{"formula": "4H-SiC", "case": "pair made of arsenic at the silicon position and fluorine at the carbon position, 4H polytype, charge +1, spin 1/2, on the hexagonal site of Si and the quasi-cubic site of C, about C1 symmetry, nucleus: Si with 4 C at 1.88 to 1.90 Å, 2.96 Å from the atom with the most spin", "xc": "r2SCAN on HSE06 geometries", "remark": "the isotropic part lacks core polarization", "Si-29 contact hyperfine constant [MHz]": -28.1, "anisotropic ²⁹Si hyperfine constant b (A∥ = a + 2b) [MHz]": -2.09}
{"formula": "ZnO(0001) (wurtzite, hydroxylated, 5.6 bridging OH/nm²)", "case": "N atom (in NH2; bonded to 2 H, and to 2 Zn of the surface) of the adsorbed product of the step OH* + NH3 → NH2* + H2O, 0.92 nm⁻² coverage", "xc": "HSE06 ΔSCF on r2SCAN+rVV10 geometries", "remark": "not checked against measurements; the slab has an unscreened polarization field; the product may have lower forms", "N 1s core-level shift with respect to N bound to 3 H atoms in gaseous NH3 [eV]": -4.24}